According to rev-vdW-DF2//r²SCAN+rVV10, the removal of one surface atom as MoO2Cl2(g) on (2×1) O/Mo(110) surface (1/2 ML O in 3-fold hollows) with an additional 10.7 adsorbed Cl per nm² (surface area of 1.12 nm² per cell) (remark: not checked against measurements; a rebuilt layer, which a real surface needn't reach; an upper bound) has a removal energy (at the easiest site found, with any ligands taken from the surface) of 2.78 eV.